Simulation summary

am-InGaZnO4, O atom (bonded to 2 Ga and 1 Zn; 3.85 Å from the defect) at interstitial H (charge +1; as a hydroxyl; nearest metals Ga at 2.5 Å, Ga at 2.6 Å, In at 2.6 Å, Ga at 2.9 Å and Zn at 3.1 Å) by HSE06 on r2SCAN geometries (remark: such values missed their lab check; a learned potential made the glass) → nuclear quadrupole coupling constant C_Q of ¹⁷O 5.60 MHz